At the DFT-PBEsol level, Ta2Co7 (C2/m) (on the lattice of Hf2Co7) shows an electronic DOS in a window of about ±0.2 eV centered on the Fermi energy of 1.459 states/eV per atom, a spin polarization near the Fermi level of -54.80 % and a largest local magnetic moment (spin contribution) of 1.112 Bohr magnetons. According to SOGGA11, Ge5SSe2Te2 (R-3m) (pressurized to 2 GPa) has a theoretical electronic band gap of 0.00 eV. At the DFT-r2SCAN level, Zn3SSe2 (P3m1) shows an enthalpy of formation of -0.88 eV atom⁻¹. According to DFT-PBEsol, GaAlCo4Zr4 (C2/m) has an enthalpy of formation of -0.50 eV atom⁻¹. According to PET-OMat-S (machine-learned potential), AlTa2HfC3 (R3m) has a G_VRH of 88.99 GPa, a Hill-averaged Young's modulus of 232.2 GPa, an elastic stiffness c11 of 423.8 GPa, an elastic stiffness c12 of 129.0 GPa, an elastic stiffness c13 of 106.1 GPa and an elastic stiffness c33 of 288.1 GPa. According to DFT-PBEsol, B20 MnSi (pressurized to 10 GPa) has an electronic DOS in a window of about ±0.2 eV centered on the Fermi energy of 0.746 states/eV per atom, a spin polarization near the Fermi level of -21.47 % and a largest local magnetic moment (spin contribution) of 0.846 Bohr magnetons. In the lab, MnSi (cubic B20, P213) at ambient pressure shows an ordered moment of 0.4 μB (for Mn, helimagnetic ordered state). According to DFT-r2SCAN, Y4Hf3 (I4/mmm) (+2% biaxial strain in the (001) plane) has an a of 3.350 Å, a unit-cell parameter c of 35.07 Å, a crystal density of 7.519 g/cm^3, an average distance from each atom to its closest neighbor of 3.273 Å, a shortest Hf–neighbor distance in the first coordination shell of 3.105 Å and a maximum first-shell Hf–neighbour separation r_max of 3.413 Å. At the DFT-PBEsol level, Mn2Cd2SSe3 (P1) (+1.2% [001] uniaxial strain) shows a largest local magnetic moment (spin contribution) of 4.133 Bohr magnetons, an E_strain of 0.445 meV/atom and a uniaxial normal stress (compression negative) of 0.501 GPa. According to DFT-PBEsol, Sc4SiPS2 (Fmmm) has an electronic DOS in a window of about ±0.4 eV centered on the Fermi energy of 0.287 states/eV per atom and a configurational energy (I-4m2 ordering taken as zero) of 10.13 meV/atom. At the SevenNet-l3i5 (machine-learned potential) level, Fe5B2Pb (I4/mcm) shows a lowest optical-branch frequency at the BZ center (negative for an imaginary mode) of 28.94 cm⁻¹. According to r²SCAN+D4, C4N5O3 (P-1) (pressurized to 4.5 GPa) has a theoretical electronic band gap of 0.00 eV. According to DFT-PBEsol, Cu5Ag2 (I4/mmm) has an average volume per atom of 12.9 Å^3/atom.